a (001) superlattice of perovskite SrTiO3 and SrZrO3 (3 and 1 cation planes in turn, stress-free) was studied in DFT (LDA) (remark: not checked against measurements), where its relative energy ΔE referenced to 0.75 perovskite SrTiO3 and 0.25 perovskite SrZrO3 equals 53.8 meV per formula unit.